crystal & system & theory & remark & initial-state energy relative to the isolated neutral passivated site and gas-phase H₂ [eV] & energy at the top of the reaction barrier, taking the isolated uncharged passivated site plus H₂ in vacuum as zero [eV] & final-state energy relative to the isolated neutral passivated site and gas-phase H₂ [eV] \\
\hline
Si dangling bond with two C back-bonds and one N back-bond near the nitridated SiO$_2$/4H-SiC(11-20) interface & 0.6 Å into the 4H-SiC from interface 1, total charge 0, reaction: Si-H + H′2 → Si-H′ + HH′ & RPBE & one path at one site in one model; an end point may not be fully relaxed; the same calculation in HSE06 missed its lab check & 0.88 & 2.84 & 1.18 \\
a Ge dangling bond (backed by three Ge) near the interface of GeO2 on Ge(001) & 0.9 Å into the Ge from interface 1, total charge 0, reaction: Ge-H + H′2 → Ge-H′ + HH′ & r2SCAN meta-GGA & one path at one site in one model; not checked against measurements & 0.14 & 3.02 & 0.11 \\